DFT results

Compound	Symmetry	System	Functional	Result
AgAu2	Cmcm	-	revTPSS	calculated band gap 0.00 eV
BaF8PbSn2	-	freestanding sheet, -1.5% biaxial strain in its plane	PBE+D3(BJ)	energy relative to the unstrained cell 2.645 meV/atom; mean in-plane stress, positive in tension -0.968 N/m
Al3CuNiRu3	Amm2	+0.5% biaxial strain in the (001) plane	GGA-PBEsol	density of states within about 0.2 eV of the Fermi level 0.947 states/eV per atom; energy relative to the unstrained cell 0.820 meV/atom; mean in-plane stress, positive in tension 1.973 GPa
Ruddlesden-Popper Ba2ZrO4	I4/mmm	-	GGA-PBE	shear modulus (Hill average) 56.49 GPa; Young's modulus (Hill average) 143.9 GPa; elastic constant C11 206.4 GPa; elastic constant C12 52.36 GPa; elastic constant C13 63.93 GPa